Simulation summary

Sb2Se2Te, ultrathin sheet, -1.5% biaxial strain in its plane
functional: LAK
remark: doubtful
CBM depth below vacuum: 4.53 eV

HfSTe, ultrathin sheet, +1% biaxial strain in its plane
functional: PBE
CBM depth below vacuum: 4.58 eV

In5SbSe9, ultrathin sheet
functional: HSE06@PBE
remark: doubtful
CBM depth below vacuum: 4.94 eV

indium gallium selenide (InGaSe2), ultrathin sheet, on the lattice of InGaS2
functional: PBEsol
remark: doubtful
CBM depth below vacuum: 3.93 eV

GeSSe, ultrathin sheet
functional: PW91
remark: doubtful
CBM depth below vacuum: 5.87 eV

CdBi2SnS6, sheet
functional: PBEsol
remark: doubtful
CBM depth below vacuum: 5.41 eV

GeBrI, ultrathin sheet, +1.5% biaxial strain in its plane
functional: PBE
remark: doubtful
CBM depth below vacuum: 4.15 eV

AuGaBr4, sheet
functional: revTPSS
CBM depth below vacuum: 4.70 eV

BiSb3SeTe5, ultrathin sheet
functional: LDA
remark: doubtful
CBM depth below vacuum: 4.48 eV

FeAu2SiS4, sheet
functional: PBE
CBM depth below vacuum: 4.66 eV

AsSbI6, ultrathin sheet
functional: r2SCAN
CBM depth below vacuum: 4.01 eV

tin(IV) sulfide, ultrathin sheet, +1.6% uniaxial strain along a shortest lattice vector, other dimensions held
functional: WC
CBM depth below vacuum: 5.33 eV

In2SeS, ultrathin sheet
functional: PBEsol
CBM depth below vacuum: 4.41 eV

platinum diselenide, ultrathin sheet
functional: PBE
CBM depth below vacuum: 4.35 eV

molybdenum(IV) sulfide, ultrathin sheet
functional: HSE06@PBE
CBM depth below vacuum: 3.89 eV

VReS2Se2, sheet
functional: rSCAN
remark: doubtful
CBM depth below vacuum: 4.76 eV